Within r²SCAN+rVV10, InBS3 [C2/c] is found to have a computed bandgap energy of 2.3 eV.

Within r²SCAN+rVV10, Na2HgSn [Cmcm] is found to have a shear modulus G of 14 GPa and an E-modulus of 34 GPa.